Calculated properties

| crystal | space group | method | V/N [Å³ per atom] |
|---|---|---|---|
| B4NAs3 | Pmm2, No. 25 | PBE | 11.8 |
| GaAl6As7 | R3m, No. 160 | GFN1-xTB (tight binding) | 22.0 |